Calculated properties

Calculations on the Si-doped Σ5 (210)[001] symmetric tilt grain boundary in bcc W (substitutional solute on the W site, 1.11 atoms nm⁻²) with PBEsol + SOC + Landauer transport (remark: the same calculation in r2SCAN missed its lab check on pure metals' clean boundaries; the functionals differ widely on the added resistance; may not be converged) yield a ΔγGB (specific resistance change from the clean GB) of 0.020 fΩ m², a specific resistance of 1.61 fΩ m², a R̄ of 56.0 % and an areal Landauer conductance of 0.3481 ×10¹⁵ S/m².